First-principles data

The (101̄1) facet of gray antimony (Sb) (14.4 Å thin film) was studied in optB86b-vdW, where its near-Fermi-level density of states (DOS, window half-width ≈ 0.2 eV) equals 0.181 states/eV per atom. the hexagonal NbTa₂N₃ (101̄0) surface (space group No. 189) (17.7 Å thin film) was studied in PBE, where its near-Fermi-level density of states (DOS, window half-width ≈ 0.2 eV) equals 0.302 states/eV per atom. NaCl-type GdS was studied in PBE+D4+U (remark: not the ground state), where its near-Fermi-level density of states (DOS, window half-width ≈ 0.2 eV) equals 0.423 states/eV per atom, its average v_F equals 9.241 10⁵ m/s, its spin polarisation near the Fermi level equals 3.04 % and its highest spin magnetic moment among all atomic sites equals 6.881 μB. Within revPBE, rhombohedral Ga₂AsBi (space group No. 160) is found to have a near-Fermi-level density of states (DOS, window half-width ≈ 0.2 eV) of 0.073 states/eV per atom. Within PBEsol, tetragonal AlNiRuTa (space group No. 99) is found to have a near-Fermi-level density of states (DOS, window half-width ≈ 0.2 eV) of 0.909 states/eV per atom and an average v_F of 3.004 10⁵ m/s. monoclinic Ta₃GeSi₅ (space group No. 5) was studied in r2SCAN, where its near-Fermi-level density of states (DOS, window half-width ≈ 0.2 eV) equals 0.344 states/eV per atom. Within PBE, a slab model of the (111) surface of PtFe₃ (approximately 9 Å thick, with Cu on the outermost Fe sites) (remark: doubtful) is found to have a near-Fermi-level density of states (DOS, window half-width ≈ 0.2 eV) of 0.928 states/eV per atom and a spin polarisation near the Fermi level of -59.17 %. Within PBE, the (110) surface of WCrN2 (space group I4mm) (7.8 Å film) (remark: doubtful) is found to have a near-Fermi-level density of states (DOS, window half-width ≈ 0.2 eV) of 0.614 states/eV per atom.